low-density a-InGaZnO$_{4}$ (ρ = 5.24 g/cm³), Zn atom (bonded to 4 O; 2.57 Å from the defect) at interstitial H (charge +1; as a hydroxyl; nearest metals Zn at 2.6 Å, Zn at 2.6 Å, In at 2.8 Å, In at 2.9 Å and Ga at 3.2 Å) by r2SCAN (remark: not checked against measurements; a learned potential made the glass; without the cell's charged background, about 0.2 eV higher per unit of positive charge; with the core hole its sign may differ) → initial-state Zn 1s binding energy relative to the average for zinc in the defect-free film 0.14 eV, initial-state ΔBE(Zn 1s) vs. the same atom without the defect 0.21 eV
amorphous 5:1:6 indium-gallium-zinc oxide, Zn atom (bonded to 5 O; 3.16 Å from the defect) at interstitial H (charge -1; as H on metal; nearest metals Zn at 1.7 Å, In at 2.0 Å, In at 2.8 Å, In at 3.0 Å and Zn at 3.1 Å) by r2SCAN (remark: not checked against measurements; a learned potential made the glass; usually not the lowest form at this charge; without the cell's charged background, about 0.2 eV higher per unit of positive charge; with the core hole its sign may differ) → initial-state Zn 1s binding energy relative to the average for zinc in the defect-free film -0.39 eV, initial-state ΔBE(Zn 1s) vs. the same atom without the defect -0.01 eV
amorphous In-Zn mixed oxide with a molar In-to-Zn ratio of 1:2, Zn atom (bonded to 4 O; to 5 O without the defect; 2.43 Å from the defect) at an O vacancy (charge +2; the missing O was bonded to 3 In and 2 Zn; nearest metals Zn at 2.2 Å, In at 2.4 Å, In at 2.4 Å, Zn at 2.4 Å and In at 2.6 Å) by r2SCAN (remark: not checked against measurements; a learned potential made the glass; without the cell's charged background, about 0.2 eV higher per unit of positive charge; with the core hole its sign may differ) → initial-state Zn 1s binding energy relative to the average for zinc in the defect-free film 0.13 eV, initial-state ΔBE(Zn 1s) vs. the same atom without the defect 0.24 eV
amorphous In-Ga-Zn oxide (In:Ga:Zn = 1:4:1), Zn atom (bonded to 4 O; 3.34 Å from the defect) at an O vacancy (charge 0; the missing O was bonded to 3 Ga; nearest metals Ga at 1.6 Å, Ga at 1.7 Å, Ga at 2.4 Å, Ga at 2.8 Å and Ga at 3.2 Å) by r2SCAN (remark: not checked against measurements; a learned potential made the glass; with the core hole its sign may differ) → initial-state Zn 1s binding energy relative to the average for zinc in the defect-free film 0.24 eV, initial-state ΔBE(Zn 1s) vs. the same atom without the defect 0.02 eV
amorphous In-Zn oxide (In:Zn = 1:3), Zn atom (bonded to 4 O; 3.50 Å from the defect) at an O vacancy holding one H (charge +1; as H on metal; the missing O was bonded to 1 In and 3 Zn; nearest metals In at 1.9 Å, Zn at 2.0 Å, Zn at 2.0 Å, Zn at 2.3 Å and Zn at 3.4 Å) by r2SCAN (remark: not checked against measurements; a learned potential made the glass; includes a lasting rearrangement of the glass; without the cell's charged background, about 0.2 eV higher per unit of positive charge; with the core hole its sign may differ) → initial-state Zn 1s binding energy relative to the average for zinc in the defect-free film 0.18 eV, initial-state ΔBE(Zn 1s) vs. the same atom without the defect -0.14 eV
amorphous Ga-Zn oxide (Ga:Zn = 1:5), Zn atom (bonded to 4 O; 3.28 Å from the defect) at an O vacancy holding one H (charge +1; as H on metal; the missing O was bonded to 2 Ga and 1 Zn; nearest metals Ga at 1.7 Å, Zn at 1.8 Å, Ga at 3.0 Å, Zn at 3.5 Å and Zn at 3.5 Å) by r2SCAN (remark: not checked against measurements; a learned potential made the glass; includes a lasting rearrangement of the glass; without the cell's charged background, about 0.2 eV higher per unit of positive charge; with the core hole its sign may differ) → initial-state Zn 1s binding energy relative to the average for zinc in the defect-free film -0.16 eV, initial-state ΔBE(Zn 1s) vs. the same atom without the defect -0.17 eV
amorphous 2:1:2 indium-gallium-zinc oxide, Zn atom (bonded to 3 O and 1 H; to 4 O without the defect; 1.94 Å from the defect) at an O vacancy holding one H (charge +1; as H on metal; the missing O was bonded to 1 In, 1 Ga and 1 Zn; nearest metals Ga at 1.8 Å, Zn at 1.9 Å, In at 2.2 Å, In at 3.5 Å and Ga at 3.5 Å) by r2SCAN (remark: not checked against measurements; a learned potential made the glass; without the cell's charged background, about 0.2 eV higher per unit of positive charge; with the core hole its sign may differ) → initial-state Zn 1s binding energy relative to the average for zinc in the defect-free film 0.75 eV, initial-state ΔBE(Zn 1s) vs. the same atom without the defect 1.08 eV
amorphous 5:1:3 indium-gallium-zinc oxide, Zn atom (bonded to 4 O; 3.96 Å from the defect) at interstitial H (charge -1; as H on metal; nearest metals Zn at 1.7 Å, In at 1.8 Å, Zn at 2.6 Å, Zn at 3.1 Å and Ga at 3.2 Å) by r2SCAN (remark: not checked against measurements; a learned potential made the glass; usually not the lowest form at this charge; without the cell's charged background, about 0.2 eV higher per unit of positive charge; with the core hole its sign may differ) → initial-state Zn 1s binding energy relative to the average for zinc in the defect-free film 0.30 eV, initial-state ΔBE(Zn 1s) vs. the same atom without the defect 0.02 eV
amorphous In-Ga-Zn oxide (In:Ga:Zn = 3:1:2), Zn atom (bonded to 4 O; 3.57 Å from the defect) at an O vacancy holding one H (charge +1; as H on metal; the missing O was bonded to 3 In and 1 Ga; nearest metals In at 2.0 Å, In at 2.2 Å, In at 2.3 Å, Ga at 2.8 Å and Zn at 3.2 Å) by r2SCAN (remark: not checked against measurements; a learned potential made the glass; without the cell's charged background, about 0.2 eV higher per unit of positive charge; with the core hole its sign may differ) → initial-state Zn 1s binding energy relative to the average for zinc in the defect-free film 0.41 eV, initial-state ΔBE(Zn 1s) vs. the same atom without the defect -0.01 eV
amorphous 1:3:2 indium-gallium-zinc oxide, Zn atom (bonded to 5 O; 3.94 Å from the defect) at an O vacancy holding one H (charge -1; as H on metal; the missing O was bonded to 1 In and 2 Ga; nearest metals Ga at 1.8 Å, Ga at 2.0 Å, Ga at 2.8 Å, In at 3.0 Å and Zn at 3.3 Å) by r2SCAN (remark: not checked against measurements; a learned potential made the glass; metals trap two of the electrons, and in HSE06 such forms are almost never as stable as charge +1; includes a lasting rearrangement of the glass; without the cell's charged background, about 0.2 eV higher per unit of positive charge; with the core hole its sign may differ) → initial-state Zn 1s binding energy relative to the average for zinc in the defect-free film -0.27 eV, initial-state ΔBE(Zn 1s) vs. the same atom without the defect -0.64 eV
amorphous In-Ga-Zn oxide (In:Ga:Zn = 4:2:3), Zn atom (bonded to 4 O; 3.29 Å from the defect) at an O vacancy (charge 0; the missing O was bonded to 1 In and 2 Ga; nearest metals Ga at 1.5 Å, In at 1.7 Å, Ga at 2.9 Å, In at 3.0 Å and Zn at 3.2 Å) by r2SCAN (remark: not checked against measurements; a learned potential made the glass; with the core hole its sign may differ) → initial-state Zn 1s binding energy relative to the average for zinc in the defect-free film 0.02 eV, initial-state ΔBE(Zn 1s) vs. the same atom without the defect -0.17 eV
amorphous In-Ga-Zn oxide (In:Ga:Zn = 1:3:6), Zn atom (with a share of the trapped electrons; neighbours O at 1.97, 2.00 and 2.01 Å; nearest metal Zn at 2.60 Å; 3.12 Å from the defect) at an O vacancy holding one H (charge -1; as H on metal; the missing O was bonded to 1 Ga and 3 Zn; nearest metals Ga at 1.7 Å, Zn at 2.0 Å, Zn at 2.7 Å, Zn at 3.1 Å and Zn at 3.2 Å) by r2SCAN (remark: not checked against measurements; a learned potential made the glass; it may ionize in a larger cell; metals trap two of the electrons, and in HSE06 such forms are almost never as stable as charge +1; without the cell's charged background, about 0.2 eV higher per unit of positive charge; with the core hole its sign may differ) → initial-state Zn 1s binding energy relative to the average for zinc in the defect-free film 0.14 eV, initial-state ΔBE(Zn 1s) vs. the same atom without the defect 0.36 eV
amorphous Ga-Zn mixed oxide with a molar Ga-to-Zn ratio of 2:1, Zn atom (bonded to 4 O; 3.61 Å from the defect) at an O vacancy holding one H (charge +1; as H on metal; the missing O was bonded to 3 Ga; nearest metals Ga at 1.9 Å, Ga at 2.4 Å, Ga at 2.6 Å, Ga at 3.0 Å and Zn at 3.3 Å) by r2SCAN (remark: not checked against measurements; a learned potential made the glass; includes a lasting rearrangement of the glass; without the cell's charged background, about 0.2 eV higher per unit of positive charge; with the core hole its sign may differ) → initial-state Zn 1s binding energy relative to the average for zinc in the defect-free film -0.13 eV, initial-state ΔBE(Zn 1s) vs. the same atom without the defect 0.08 eV
amorphous In-Zn mixed oxide with a molar In-to-Zn ratio of 2:1, Zn atom (neighbours O at 1.94, 1.95 and 1.97 Å; H at 1.78 Å; nearest metal Zn at 2.97 Å; 1.78 Å from the defect) at an O vacancy holding two H (charge 0; as two H on metals; the missing O was bonded to 2 In and 2 Zn; nearest metals In at 2.1 Å, Zn at 2.2 Å, Zn at 2.3 Å, In at 2.3 Å and Zn at 3.3 Å) by r2SCAN (remark: not checked against measurements; a learned potential made the glass; with the core hole its sign may differ) → initial-state Zn 1s binding energy relative to the average for zinc in the defect-free film 0.48 eV, initial-state ΔBE(Zn 1s) vs. the same atom without the defect 0.57 eV
amorphous 2:3:1 indium-gallium-zinc oxide, Zn atom (neighbours O at 1.99, 2.00, 2.06, 2.19 and 2.22 Å; nearest metal Zn at 2.76 Å), defect-free, quenched sample 2 by r2SCAN (remark: not checked against measurements; a learned potential made the glass) → initial-state Zn 1s binding energy relative to the average for zinc in the defect-free film -0.03 eV
amorphous 2:1:1 indium-gallium-zinc oxide, Zn atom (bonded to 3 O; to 4 O without the defect; 2.53 Å from the defect) at interstitial H (charge -1; as a hydroxyl; nearest metals Zn at 2.5 Å, Zn at 2.6 Å, In at 2.6 Å, In at 2.8 Å and Ga at 2.8 Å) by r2SCAN (remark: not checked against measurements; a learned potential made the glass; metals trap two of the electrons, and in HSE06 such forms are almost never as stable as charge +1; includes a lasting rearrangement of the glass; without the cell's charged background, about 0.2 eV higher per unit of positive charge; with the core hole its sign may differ) → initial-state Zn 1s binding energy relative to the average for zinc in the defect-free film 0.23 eV, initial-state ΔBE(Zn 1s) vs. the same atom without the defect 0.35 eV
amorphous In-Ga-Zn oxide (In:Ga:Zn = 2:2:1), Zn atom (bonded to 5 O; 3.62 Å from the defect) at interstitial H (charge +1; as a hydroxyl; nearest metals Ga at 2.5 Å, Zn at 2.6 Å, In at 2.8 Å, In at 2.8 Å and In at 3.0 Å) by r2SCAN (remark: not checked against measurements; a learned potential made the glass; without the cell's charged background, about 0.2 eV higher per unit of positive charge; with the core hole its sign may differ) → initial-state Zn 1s binding energy relative to the average for zinc in the defect-free film 0.14 eV, initial-state ΔBE(Zn 1s) vs. the same atom without the defect 0.00 eV
amorphous In-Ga-Zn oxide (In:Ga:Zn = 1:1:4), Zn atom (bonded to 4 O; 3.47 Å from the defect) at interstitial H (charge +1; as a hydroxyl; nearest metals Zn at 2.3 Å, Zn at 2.4 Å, Zn at 2.4 Å, Zn at 2.6 Å and Zn at 2.7 Å) by r2SCAN (remark: not checked against measurements; a learned potential made the glass; includes a lasting rearrangement of the glass; without the cell's charged background, about 0.2 eV higher per unit of positive charge; with the core hole its sign may differ) → initial-state Zn 1s binding energy relative to the average for zinc in the defect-free film -0.25 eV, initial-state ΔBE(Zn 1s) vs. the same atom without the defect 0.03 eV
amorphous 1:1:2 indium-gallium-zinc oxide, Zn atom (bonded to 4 O; 3.63 Å from the defect) at an O vacancy holding one H (charge +1; as H on metal; the missing O was bonded to 1 In, 1 Ga and 2 Zn; nearest metals Zn at 1.9 Å, Ga at 1.9 Å, In at 2.2 Å, Zn at 2.4 Å and In at 3.4 Å) by r2SCAN (remark: not checked against measurements; a learned potential made the glass; without the cell's charged background, about 0.2 eV higher per unit of positive charge; with the core hole its sign may differ) → initial-state Zn 1s binding energy relative to the average for zinc in the defect-free film -0.20 eV, initial-state ΔBE(Zn 1s) vs. the same atom without the defect 0.11 eV
amorphous In-Ga-Zn oxide (In:Ga:Zn = 3:2:1), Zn atom (bonded to 5 O; 2.26 Å from the defect) at interstitial H (charge -1; as a hydroxyl; nearest metals Zn at 2.3 Å, In at 2.5 Å, Ga at 2.6 Å, In at 2.8 Å and In at 3.4 Å) by r2SCAN (remark: not checked against measurements; a learned potential made the glass; it may ionize in a larger cell; metals trap two of the electrons, and in HSE06 such forms are almost never as stable as charge +1; without the cell's charged background, about 0.2 eV higher per unit of positive charge; with the core hole its sign may differ) → initial-state Zn 1s binding energy relative to the average for zinc in the defect-free film -0.23 eV, initial-state ΔBE(Zn 1s) vs. the same atom without the defect 0.39 eV
amorphous In-Zn mixed oxide with a molar In-to-Zn ratio of 1:1, Zn atom (bonded to 4 O; to 5 O without the defect; 3.51 Å from the defect) at interstitial H (charge +1; as a hydroxyl; nearest metals Zn at 2.2 Å, Zn at 2.3 Å, In at 2.4 Å, Zn at 2.8 Å and In at 2.9 Å) by r2SCAN (remark: not checked against measurements; a learned potential made the glass; without the cell's charged background, about 0.2 eV higher per unit of positive charge; with the core hole its sign may differ) → initial-state Zn 1s binding energy relative to the average for zinc in the defect-free film -0.04 eV, initial-state ΔBE(Zn 1s) vs. the same atom without the defect 0.25 eV
amorphous In-Zn mixed oxide with a molar In-to-Zn ratio of 1:5, Zn atom (bonded to 5 O; 3.74 Å from the defect) at an O vacancy holding one H (charge +1; as H on metal; the missing O was bonded to 4 Zn; nearest metals Zn at 1.8 Å, Zn at 1.8 Å, Zn at 2.4 Å, Zn at 2.9 Å and Zn at 3.1 Å) by r2SCAN (remark: not checked against measurements; a learned potential made the glass; without the cell's charged background, about 0.2 eV higher per unit of positive charge; with the core hole its sign may differ) → initial-state Zn 1s binding energy relative to the average for zinc in the defect-free film -0.24 eV, initial-state ΔBE(Zn 1s) vs. the same atom without the defect -0.05 eV